DFT results

crystal	space group	method	result
Ti4Nb4Ir	I4/mmm	r²SCAN	magnitude of the Nb quadrupole coupling constant 13.7 MHz; highest pure quadrupole resonance frequency of niobium 2.10 MHz
RhCu3Al4	P4/mmm	r²SCAN	mean Bader charge on rhodium atoms -2.42 e; mean Bader charge on copper atoms -1.44 e; mean Bader charge on aluminum atoms 1.68 e
potassium nickel arsenide K2NiAs2	Cmcm	r2SCAN+rVV10	stiffness matrix element C44 22.2 GPa; stiffness matrix element C55 13.9 GPa; stiffness matrix element C66 18.0 GPa
Cd(BF4)I	C2/m	r2SCAN+rVV10	V/N 19 Å^3/atom